Calculated properties

- (101) surface of α-cristobalite SiO2 with 4.9 Q³ silanols per nm², reaction O-SiH2Me* + H2O → O-SiHMe(OH)* + H2 (co-reactant's ligand exchange; following O-H* + SiH3Me → O-SiH2Me* + H2; the grafted Si is bonded to one O of the surface), 1.63 nm² cell: transition-state theory on rev-vdW-DF2//r²SCAN+rVV10 (remark: r2SCAN+rVV10 missed its lab check on barriers) base-10 log of the elementary-step rate constant, in s⁻¹, from the adsorbed initial state at 300 °C 0.0, base-10 log of the elementary-step rate constant, in s⁻¹, from the adsorbed initial state at 400 °C 1.4
- rutile TiO2 with 1 Pb for Ti and 2 interstitial H in 16 formula units, lowest arrangement found, stress-free, space group P1, the ideal rutile cell's axes a ≤ b, single domain at 0 K and fixed strain: DFT-PBEsol (remark: the same calculation in r2SCAN+rVV10 missed its lab check; the rutile cell can't hold a distortion that may lower it; the cell is polar, so this may be a frozen ferroelectric's response; the gap is narrow, which makes responses unsure; undoped rutile TiO2 comes out much too soft) isotropic average of the static dielectric tensor 154, ε_s along a 127, static dielectric constant along b 133, static ε_r along c 202
- clean Al(111), band of the antisymmetric C-H stretch of CH3 bonded to Si (the higher in wavenumber of 2 such; 2 modes per cell) at the reacting site after the step SiMe3(NMe2) → SiMe3* + NMe2*, 1.1 nm² cell: r²SCAN+rVV10 (remark: not checked against measurements; the product may have lower forms) out-of-plane IR intensity per cell 0.5 km/mol
- gaseous TiH2F, name: fluorodihydridotitanium: G0W0@ωB97X-D3(BJ)//ωB97X-D3(BJ) (remark: not checked against measurements; an electronic state is unsure) binding energy of occupied level 7, counted from the highest, with levels of like energy grouped 15.8 eV, binding energy of occupied level 8, counted from the highest, with levels of like energy grouped 35.8 eV
- H-terminated Ge(100)-(2×1) (one H per dimer atom), recoil ejection of H from the surface, kick 25° from the outward normal at a random open azimuth to the H atom, which has 1 H-Ge bond to the surface and is outermost, 1.28 nm² cell at 0 K, one trajectory after a recoil of 3.262 eV: r²SCAN molecular dynamics kinetic energy of H along the surface normal at t = 2.73 fs 1.60 eV, kinetic energy of H along the surface normal at t = 6.02 fs 0.66 eV, kinetic energy of H along the surface normal at t = 12.08 fs 0.25 eV
- Al2O3 film on (0001)-oriented 4H-SiC, Si atom (bonded to 4 C at 1.86 to 1.91 Å; 3.6 Å from the defect's centre; 3.3 Å into the 4H-SiC from the interface at the Si face (0001) of 4H-SiC) at interstitial H (charge -1; 5.2 Å into the 4H-SiC from the interface at the Si face (0001) of 4H-SiC) in a stack: PBEsol ΔSCF on HSE06 geometries (remark: atoms' shifts narrowly missed their lab check; one small model of the interface; the frozen core made Si's shifts 12% too large in test molecules) Si 2p CLS vs. the same atom with the defect absent -0.38 eV, Si 2p chemical shift due to initial-state effects, relative to the same atom in the defect-free system -0.38 eV, final-state component of the Si 2p CLS vs. the same atom in the defect-free cell 0.00 eV
- the reaction Zr(N(CH3)2)* → Zr* + N(CH3)2* on Al-terminated D023-ZrAl3(110): rev-vdW-DF2 (remark: this method missed its lab check; the barrier may be too low, as DFT didn't follow the whole path; an earlier saddle may be higher) forward barrier E_a,fwd, referenced to the adsorbed reactant 0.97 eV
- AlOs [Pm-3m, cubic], freestanding [100]-oriented nanowire, 0.96 nm in diameter,, 16 atoms per repeat, as Al8Os8: PBEsol on rescaled r²SCAN geometries (remark: this method missed its lab check on elements' work functions; partly reconstructed from the ideal cut) work function 4.25 eV
- the reaction SiH2I2* → SiHI2* + H* on Si-terminated CoSi2(111) precovered with 2.7 Me-amd per nm², 1.49 nm² cell, Me-amd: N,N'-dimethylacetamidinate: RPBE//rev-vdW-DF2 (remark: not checked against measurements; the layer rearranges into a lower form than its reference; the layer rearranges into a higher form than its reference, and a lower one may exist; the layer has a lower arrangement that the search missed) reaction energy at infinite separation of the adsorbed species 0.04 eV
- clean Cu(100), Br atom (bonded to 4 Cu of the surface) of reacted HBr (split into Br (on Cu) and H (on Cu)), coverage 0.99 per nm²: RPBE ΔSCF on r²SCAN+rVV10 geometries (remark: not checked against measurements; other products may be lower) Br 3d5/2 BE shift (after adding the work function of the surface without adsorbates, reference: Br attached to H in HBr vapor) -3.74 eV
- RhSi [Pnma], added Cl atom, having taken the site of one Si, which it pushed off: LAK + defect scattering theory (remark: not checked against measurements; only the initial slope, as a whole at.% may add far less; less reliable, as a host atom has left its site; may depend on the cell's size) average residual resistivity per at.% over crystal directions, dilute limit 244 μΩ cm per at.%
- In-Ga-Zn oxide (amorphous, 1:4:1 metal atomic ratio), Ga atom (bonded to 4 O; 3.11 Å from the defect) at interstitial H (charge +1; as a hydroxyl; nearest metals Ga at 2.3 Å, Zn at 2.4 Å, Zn at 2.4 Å, Ga at 2.7 Å and Ga at 3.0 Å): LAK on r²SCAN geometries (remark: such values missed their lab check; a learned potential made the glass) NQCC C_Q for Ga-71 -12.4 MHz
- clean GaAs(110), reaction Zn(C2H5)2(g) → ZnC2H5* + C2H5* (dissociative adsorption; ZnC2H5 goes to the As atom and C2H5 to the Ga atom) at two top atoms that face each other across a trough (bare Ga and bare As), 1.35 nm² cell: ωB97M-V//r²SCAN+rVV10 (remark: not checked against measurements) adsorption energy before reaction, E(adsorbed) − E(separated) -0.97 eV, reaction energy relative to the separated reactants -1.11 eV
- a-GaZnO (Ga:Zn = 2:1), O atom (bonded to 2 Ga and 1 Zn; 2.71 Å from the defect) at an O vacancy holding one H (charge -1; as H on metal; the missing O was bonded to 3 Ga; nearest metals Ga at 1.5 Å, Ga at 2.0 Å, Zn at 2.7 Å, Ga at 2.8 Å and Zn at 3.4 Å): DFT-r2SCAN (remark: such values missed their lab check; a learned potential made the glass; metals trap two of the electrons) electric quadrupole coupling constant C_Q of the O-17 nucleus -5.03 MHz, electric field gradient asymmetry parameter 0.83
- Ru atom dissolved interstitially in amorphous Sc2O3, charge -1, mean over cells' lowest sites: DFT-r2SCAN (remark: this method missed its lab check; a learned potential made the glass) separation of the ruthenium atom from its closest neighbor 2.00 angstrom
- a-InGaO (In:Ga = 1:5), O atom (bonded to 3 Ga; 2.90 Å from the defect) at an O vacancy holding one H (charge +1; as H on metal; the missing O was bonded to 1 In and 2 Ga; nearest metals Ga at 1.6 Å, Ga at 2.0 Å, In at 2.5 Å, Ga at 3.3 Å and Ga at 3.6 Å): HSE06 on r²SCAN geometries (remark: such values missed their lab check; a learned potential made the glass) electric quadrupole coupling constant C_Q of the O-17 nucleus 5.93 MHz